Simulation summary

Within PET-MAD-S 1.6 (machine-learned potential), Hg3Mg5S7Se [P3m1] is found to have a bulk modulus K of 55 GPa. Within LDA, NbCo4Mo [C2/m] is found to have a calculated bandgap of 0.0 eV. Within r²SCAN, In2GaAlP4 [R3m] (+0.8% biaxial strain in the (0001) plane) is found to have a (0001) out-of-plane strain of -0.397 %. ordered Hg0.25Zn0.75S0.25Se0.75 [Cm] (biaxial ε_∥ = +2.4%, (001) plane) was studied in MS1, where its calculated bandgap equals 0.9 eV. Within MACE-MPA-0 (machine-learned potential), Mn6ZnSnN2 [P4/mmm] is found to have an atomic volume of 12 Å³/atom. Within PBEsol, TaNbS5 [P4/nmm] is found to have a calculated bandgap of 0.0 eV. Within HISS, ordered HfSb0.5As0.25P0.25 [P-3m1] is found to have a calculated bandgap of 0.0 eV. CdIn4P4S [R3m] was studied in HSE06, where its atomic volume equals 26 Å³/atom. HfCoGe [Pnma] was studied in r²SCAN, where its lattice parameter a equals 6.446 Å, its unit-cell edge length b equals 3.887 Å, its length of lattice vector c equals 7.126 Å, its crystallographic density D_x equals 11.53 g/cc, its nearest-neighbor distance averaged over all atoms equals 2.487 Å and its min. Hf–1NN distance equals 2.715 Å. Within LDA (VWN), 2H-NbSe2 (remark: doubtful: a label or description may not fit the structure that was computed) is found to have a density of states N(E) averaged over approximately E_F ± 0.2 eV of 0.964 states/eV per atom. HfAg5 [P4/mmm] was studied in r²SCAN, where its density of states N(E) averaged over approximately E_F ± 0.2 eV equals 0.524 states/eV per atom. Within rev-vdW-DF2, IrTe6Br3 [R-3c] (+1.5% uniaxial strain along [0001]) is found to have a calculated bandgap of 0.9 eV. Within rev-vdW-DF2, I2Br [C2] (ε_[100] = -0.5%, uniaxial) is found to have a hole effective mass m_h* harmonically averaged over directions of 0.807 m0, an E_strained − E_unstrained of 0.058 meV atom⁻¹ and a longitudinal stress in uniaxial tension (+) or compression (−) of -0.044 GPa. Ag2PdAuSn2 [P4/nmm] was studied in HSE06 (remark: doubtful: it includes the strain energy of another functional's geometry), where its formation energy equals -0.2 eV atom⁻¹. Within HISS+SOC, Bi2Te3-type In2Te3 (pressurized to 2 GPa) is found to have a calculated bandgap of 0.0 eV. Experiment gives In2Te3 (F-43m) at ambient pressure a band gap of 1.2 eV. Within MACE-MPA-0 (machine-learned potential), NpSi3 [P4/mmm] is found to have a bulk modulus K of 126 GPa. Within r²SCAN, HgCd5S4Te2 [P3m1] is found to have a formation energy of -0.6 eV atom⁻¹. Within PBEsol, Ag3BiSe4 [I-42m] (biaxial ε_∥ = +2.4%, (001) plane) is found to have a calculated bandgap of 0.0 eV. Within r²SCAN, Ba4GaTaO8 [Cmmm] (remark: doubtful) is found to have a hole effective mass m_h* harmonically averaged over directions of 1.442 m0. Sr3Al [P4/mmm] was studied in PBEsol (remark: without LO-TO splitting), where its top zone-centre optical mode equals 183 1/cm. Within BEEF-vdW, Fe3Ni [P2/m] is found to have an atomic volume of 12 Å³/atom. SrCaNI [P-6m2] was studied in PBEsol (remark: without LO-TO splitting), where its top zone-centre optical mode equals 437 1/cm. SrMgO4 [C2] (biaxial ε_∥ = +1.5%, (100) plane) was studied in PBEsol, where its atomic volume equals 12 Å³/atom. Within r²SCAN, ZrPtSi [Pnma] (ε_[100] = +2.4%, uniaxial) is found to have an E_strained − E_unstrained of 6.473 meV atom⁻¹ and a longitudinal stress in uniaxial tension (+) or compression (−) of 5.142 GPa.